{"formula": "NbTa₂CN₂ (010)", "sg": "Amm2, no. 38", "case": "9.2 Å film", "xc": "DFT-PBE", "work function [eV]": 4.51}
{"formula": "YTe (11-20)", "sg": "P6₃/mmc, no. 194", "case": "10.6 Å film", "xc": "DFT-PBE", "work function [eV]": 3.04}
{"formula": "Mo₂Nb (010)", "sg": "Fmmm, no. 69", "case": "11.3 Å film", "xc": "DFT-PBE", "work function [eV]": 4.48}
{"formula": "IrO2", "sg": "Pa-3", "case": "(001) surface, 7.3 Å film", "xc": "DFT-PBE", "work function [eV]": 5.53}
{"formula": "Co₃Mn (111)", "sg": "Pm-3m, no. 221", "case": "3.9 Å film", "xc": "vdW-DF-C09", "remark": "doubtful", "work function [eV]": 5.06}
{"formula": "NiFe₂Ru (110)", "sg": "P4/mmm, no. 123", "case": "4.2 Å film", "xc": "DFT-r2SCAN", "work function [eV]": 4.76}
{"formula": "TaMoSe4", "sg": "C2/m", "case": "sheet, 3 layers", "xc": "DFT (LDA)", "work function [eV]": 5.79}
{"formula": "Sb₂S₃", "case": "Sn(Sb) defect (3-fold site) in a sheet, 1 in 12", "xc": "AM05", "work function [eV]": 5.51}
{"formula": "HfTiSi2", "case": "(100) film, about 7 Å thick (on the ordered crystal's own axes)", "xc": "MS2", "work function [eV]": 3.76}
{"formula": "hcp Tc (10-10)", "sg": "P6₃/mmc, no. 194", "case": "4.7 Å film", "observed": "Tc (P63/mmc): work function = 4.88 eV (polycrystal)", "xc": "DFT-r2SCAN", "work function [eV]": 4.50}
{"formula": "PdNi", "sg": "Pmmn", "case": "(100) surface, 5.4 Å film", "xc": "vdW-DF-cx", "work function [eV]": 4.53}
{"formula": "CuAl (010)", "sg": "P2₁/m, no. 11", "case": "4.1 Å film", "xc": "DFT-PBEsol", "work function [eV]": 4.31}
{"formula": "NbHfSe₄", "sg": "P2/m, no. 10", "case": "2D sheet, 1 layer", "xc": "PBE+D3(BJ)", "work function [eV]": 4.97}
{"formula": "MoSTe", "case": "P(S) defect in a sheet, 25% P", "xc": "DFT-PBE", "remark": "doubtful", "work function [eV]": 4.30}
{"formula": "Ta2CSe", "sg": "P-6m2", "case": "(11-20) surface, 7.9 Å film", "xc": "DFT-PBE", "work function [eV]": 3.98}
{"formula": "SnAl₃ (100)", "sg": "I4/mmm, no. 139", "case": "4.3 Å film", "xc": "DFT-r2SCAN", "work function [eV]": 4.53}
{"formula": "face-centered cubic Ba (111)", "case": "3.6 Å film", "observed": "Ba (Im-3m): work function = 2.5 eV (approximate value, photoelectric)", "xc": "MS2", "remark": "doubtful", "work function [eV]": 2.18}
{"formula": "Bi₃SbSe₆", "case": "V(Bi)⁰ defect (site 2 of 3) in a sheet, 20-atom cell", "xc": "TPSS", "remark": "doubtful", "work function [eV]": 6.10}
{"formula": "NiCoSi₂ (001)", "sg": "P2₁, no. 4", "case": "13.3 Å film", "xc": "DFT-PBEsol", "work function [eV]": 4.83}
{"formula": "Mg3Sc", "case": "(111) film, about 8 Å thick", "xc": "DFT-r2SCAN", "work function [eV]": 3.75}
{"formula": "AlB2-type YB₂ (11-20)", "sg": "P6/mmm, no. 191", "case": "9.8 Å film", "xc": "DFT-PBEsol", "work function [eV]": 3.04}
{"formula": "Al₂RhOs (110)", "sg": "Fm-3m, no. 225", "case": "4.2 Å film", "xc": "DFT-PBE", "work function [eV]": 4.82}
{"formula": "Al₄Ba (100)", "sg": "I4/mmm, no. 139", "case": "11.3 Å film", "xc": "PBEsol+D3(BJ)", "work function [eV]": 3.54}
{"formula": "ScVAl2", "sg": "Pmmm", "case": "(110) surface, 6.9 Å film", "xc": "DFT-PBEsol", "work function [eV]": 3.92}
{"formula": "WC-type NbN (11-20)", "case": "10.3 Å film", "observed": "NbN (phase not stated): work function = 3.92 eV", "xc": "DFT-PBEsol", "work function [eV]": 4.13}
{"formula": "InSbTe₃", "case": "V(Te)⁰ defect (next to 2 In and 1 Sb) in a sheet, 20-atom cell", "xc": "DFT-PBEsol", "work function [eV]": 4.66}
{"formula": "NbTiC₂ (10-10)", "sg": "R-3m, no. 166", "case": "4.5 Å film", "xc": "DFT-r2SCAN", "work function [eV]": 4.17}
{"formula": "Ti₂HfN₃ (10-10)", "sg": "P-3m1, no. 164", "case": "5.3 Å film", "xc": "DFT-PBEsol", "work function [eV]": 4.12}
{"formula": "W₂VSi₆ (001)", "sg": "Fmmm, no. 69", "case": "13.6 Å film", "xc": "RPBE", "work function [eV]": 4.18}
{"formula": "TiPtSi2", "sg": "Pmn21", "case": "(100) surface, 7.1 Å film", "xc": "DFT (LDA)", "work function [eV]": 4.07}
{"formula": "Sb4As3Br3", "sg": "C2/m", "case": "sheet, 2 layers", "xc": "DFT (LDA)", "work function [eV]": 5.11}
{"formula": "TiGeSi (010)", "sg": "Fdd2, no. 43", "case": "8.6 Å film", "xc": "DFT-r2SCAN", "work function [eV]": 3.72}